Simulation summary

| formula | space group | method | formation energy from the elements [eV/atom] | measured |
|---|---|---|---|---|
| LiAcVN3 | Cmcm | r2SCAN | -1.22 | - |
| Rb2NaWF6 | Fm-3m | r2SCAN+U | -2.91 | - |
| YPtAl$_2$ | #63 | r2SCAN | -1.08 | - |
| C$_{26}$H$_{24}$Cl$_6$N$_2$O$_2$Pt | #2 | r2SCAN+rVV10 | -0.24 | - |
| Li$_2$AuGa | #216 | r2SCAN | -0.53 | - |
| Rb$_4$Fe$_3$F$_{12}$ | #12 | r2SCAN+U | -2.86 | - |
| SrIr3B2 | P6/mmm | r2SCAN | -0.57 | - |
| Cs2IrH4F10 | P21/c | r2SCAN | -2.09 | - |
| Ni$_4$AlSi$_3$ | #146 | r2SCAN | -0.49 | - |
| CuS | P63mc | r2SCAN | -0.26 | CuS (hexagonal, P63/mmc): formation enthalpy -53 kJ/mol |
| C6H4CdNO5P | P21/c | r2SCAN+rVV10 | -0.78 | - |
| K$_5$O$_2$I | #63 | r2SCAN+rVV10 | -1.27 | - |
| Y$_5$Co$_2$Si | #140 | r2SCAN | -0.27 | - |
| UO$_2$Br$_2$ | #62 | r2SCAN | -2.38 | UO2Br2 (phase not stated): formation enthalpy -1137.4 kJ/mol (298.15 K, solution calorimetry) |
| Hf2SbTe2 | P21/m | r2SCAN+rVV10 | -0.81 | - |
| CsAg$_2$VSe$_4$ | #40 | r2SCAN+rVV10 | -0.72 | - |
| Na$_3$BaSr$_2$BiAs$_2$ | #38 | r2SCAN+rVV10 | -1.01 | - |
| (NH$_4$)$_4$P$_2$O$_7$ | #15 | r2SCAN+rVV10 | -1.09 | - |
| TlY(SO$_4$)$_2$ | #12 | r2SCAN | -2.05 | - |
| KCoTiSe3 | P21/m | r2SCAN | -1.12 | - |
| Co$_4$Ga | #2 | r2SCAN | -0.02 | - |
| Rb$_4$TlZn$_3$F$_{12}$ | #229 | r2SCAN | -2.67 | - |
| VSiP | #12 | r2SCAN | -0.49 | - |
| Y$_4$CuAg | #123 | r2SCAN | -0.15 | - |
| TiPtCuAl | #216 | r2SCAN | -0.77 | - |
| C$_{30}$H$_{44}$S$_4$ | #2 | r2SCAN+rVV10 | -0.10 | - |
| Ba$_3$Sn$_4$P$_6$ | #11 | r2SCAN+rVV10 | -0.69 | - |
| Ba$_4$HfN$_4$ | #2 | r2SCAN | -1.04 | - |
| Ca$_4$Au$_5$Ga$_3$ | #8 | r2SCAN | -0.77 | - |
| TiRhIr6 | Fm-3m | r2SCAN | -0.40 | - |
| TlCuZrF7 | Cmcm | r2SCAN+U | -2.99 | - |
| Mg8NiCu2 | C2/m | r2SCAN | -0.02 | - |